Crystal, Symmetry, System, Method, Result
cubic BeO₂, Pa3̄, -1% biaxial strain in the (001) plane, DFT-HSE06, calculated E_g^dir 6.898 eV
orthorhombic Cl₄F₄K₃Rb, Amm2, -, r2SCAN+rVV10, energy relative to the composition-weighted average of RbClF and KClF in their I4/mmm forms 5.343 meV atom⁻¹